| Crystal | Space group | System | Functional | Remark | Result |
|---|---|---|---|---|---|
| ordered Mg<sub>0.25</sub>Cd<sub>0.75</sub>S<sub>0.5</sub>Te<sub>0.5</sub> | P3m1 | - | MACE-MPA-0 (machine-learned potential) | - | bulk modulus K 40 GPa |
| intermetallic Nb<sub>5</sub>W | C2/m | - | PBEsol | - | average DOS within approximately ±0.2 eV of the Fermi level 1.208 states/eV per atom; Hill shear modulus 35.35 GPa; E<sub>Hill</sub> 100.1 GPa; VRH Poisson's ratio 0.416; polycrystalline longitudinal sound velocity 4.855 km s⁻¹; transverse sound velocity v<sub>t</sub> of the polycrystalline aggregate 1.838 km s⁻¹ |
| intermetallic PtFe<sub>2</sub> | Fm-3m | - | LDA | - | lowest zone-center optical phonon frequency (negative if imaginary) 167.8 1/cm |
| Cd2Hg2ZnSTe4 | Cm | - | MACE-MPA-0 (machine-learned potential) | - | transverse sound velocity v<sub>t</sub> of the polycrystalline aggregate 1.539 km s⁻¹; Debye temperature from elastic wave velocities 159.9 K |
| AuGeSb | P2<sub>1</sub>3 | - | PET-OMAD-S (machine-learned potential) | - | volume 22 Å3/atom |
| SrBa<sub>2</sub>Br<sub>5</sub>Cl | Cm | - | PBEsol | - | conduction-band effective mass 0.33 mₑ |
| zirconium vanadium nitride (Zr<sub>2</sub>VN<sub>3</sub>) | Immm | - | r2SCAN | - | volume 11 Å3/atom |
| cadmium zinc oxide (CdZn<sub>2</sub>O<sub>3</sub>) | P3m1 | - | MACE-MPA-0 (machine-learned potential) | without LO-TO splitting | highest optical phonon frequency at Γ 544 1/cm |
| InGaS2 | R3m | +1% uniaxial strain along [0001] | r²SCAN+D3(BJ) | without LO-TO splitting | highest optical phonon frequency at Γ 340 1/cm |
| MgCd2Hg3Te6 | P3m1 | - | PET-MAD-S 1.6+D3(BJ) (machine-learned potential) | - | formation enthalpy -0.5 eV per atom |
| strontium aluminum carbide (SrAl<sub>2</sub>C<sub>2</sub>) | P-3m1 | +0.8% equibiaxial strain in (0001) | rSCAN | - | volume 14 Å3/atom |
| NiCuBi2 | P-3m1 | - | PET-OMat-S (machine-learned potential) | - | C<sub>44</sub> 38.10 GPa; VRH Poisson's ratio 0.306; polycrystalline longitudinal sound velocity 3.317 km s⁻¹; transverse sound velocity v<sub>t</sub> of the polycrystalline aggregate 1.753 km s⁻¹; Debye temperature from elastic wave velocities 212.4 K |
| intermetallic PtZn<sub>2</sub>In | I-4m2 | - | HSE06 | - | average DOS within approximately ±0.2 eV of the Fermi level 0.141 states/eV per atom |
| indium hafnium bromide (In<sub>2</sub>HfBr<sub>6</sub>) | C2/m | - | PBEsol | - | volume 31 Å3/atom |
| intermetallic TiAu<sub>4</sub>Al | Cmmm | - | MACE-MPA-0 (machine-learned potential) | - | lowest zone-center optical phonon frequency (negative if imaginary) 41.48 1/cm |
| AlBNP | Pmc2<sub>1</sub> | - | HSE06 | doubtful: it includes the strain energy of another functional's geometry | formation enthalpy -0.6 eV per atom |
| cadmium thorium fluoride (CdThF<sub>6</sub>) | Fm-3m | in the CaThF<sub>6</sub> lattice | HISS | - | computed bandgap 8.4 eV |
| Sr2NiCu | Amm2 | - | MACE-MPA-0 (machine-learned potential) | - | lowest zone-center optical phonon frequency (negative if imaginary) 84.24 1/cm |
| magnesium tin selenide (MgSn<sub>4</sub>Se<sub>5</sub>) | R-3m | -0.5% equibiaxial strain in (0001) | PET-OMat-S (machine-learned potential) | - | lowest zone-center optical phonon frequency (negative if imaginary) 31.74 1/cm |
| ordered SrInP<sub>0.5</sub>As<sub>0.5</sub> | P-6m2 | - | PBEsol | - | average DOS within approximately ±0.2 eV of the Fermi level 0.623 states/eV per atom |
| Hg<sub>7</sub>Se<sub>6</sub>Te | R3m | - | Stillinger-Weber (force field) | - | Hill shear modulus 17.45 GPa; E<sub>Hill</sub> 46.82 GPa; C<sub>11</sub> 73.56 GPa; C<sub>12</sub> 37.54 GPa; C<sub>13</sub> 35.63 GPa; C<sub>33</sub> 79.12 GPa |
| Bi2ScAlO6 | R3 | - | PBEsol | - | volume 12 Å3/atom |
| Mn2P | I4/mcm | +3.6% shear strain between [001] and [110] | r2SCAN | - | lowest zone-center optical phonon frequency (negative if imaginary) 169.3 1/cm |
| KSeO<sub>2</sub>H | P2<sub>1</sub>/m | - | r2SCAN | - | Hill shear modulus 9.16 GPa; E<sub>Hill</sub> 23.68 GPa; VRH Poisson's ratio 0.292; polycrystalline longitudinal sound velocity 3.271 km s⁻¹; transverse sound velocity v<sub>t</sub> of the polycrystalline aggregate 1.773 km s⁻¹ |
| cobalt rhodium indium oxide (CoRhIn<sub>2</sub>O<sub>8</sub>) | P-1 | - | HSE06 | - | formation enthalpy -0.8 eV per atom |
| YInSe2 | R-3m | - | PBEsol | - | hole effective mass (harmonic mean over directions) 0.186 mₑ; Hill shear modulus 25.47 GPa; E<sub>Hill</sub> 63.73 GPa; C<sub>11</sub> 74.56 GPa; C<sub>12</sub> 19.99 GPa |
| ordered Cd<sub>0.6</sub>Hg<sub>0.4</sub>S<sub>0.8</sub>Te<sub>0.2</sub> | Imm2 | under 2 GPa | PBEsol | - | computed bandgap 0.0 eV |
| Na2BaSrBi2 | P-4m2 | - | PBEsol | doubtful | mean clamped-ion dielectric constant 7.977; directionally averaged long-wavelength refractive index 2.824 |
| titanium oxide (Ti<sub>2</sub>O<sub>3</sub>) | C2/m | - | PBEsol+DMFT | - | largest screened d-shell local moment in the paramagnetic phase 0.149 μ_B; largest instantaneous d-shell moment m<sub>inst</sub> 1.345 μ_B; quasiparticle mass renormalization 1.322 |
| AgCu<sub>2</sub>PS<sub>4</sub> | Pmn2<sub>1</sub> | uniaxially strained by +0.8% along [010] | r2SCAN | - | longest Cu–X distance (X = first-shell neighbor) 2.315 Å; average transverse strain -0.250 % |
| Cs<sub>2</sub>Li<sub>4</sub>Br<sub>5</sub>Cl | I-42m | under 1 GPa | LDA | - | lowest zone-center optical phonon frequency (negative if imaginary) 53.49 1/cm |
| ordered In<sub>1.5</sub>Ga<sub>1.5</sub>NPAs | P1 | - | PET-MAD-S 1.6 (machine-learned potential) | - | polycrystalline longitudinal sound velocity 5.081 km s⁻¹; transverse sound velocity v<sub>t</sub> of the polycrystalline aggregate 2.828 km s⁻¹; Debye temperature from elastic wave velocities 345.7 K |